{"compound": "CaSnN2", "space_group": "No. 166", "method": "the relaxation of a second structure type (r2SCAN)", "uncorrected DFT energy gap of the chalcopyrite-type structure [eV]": 1.71}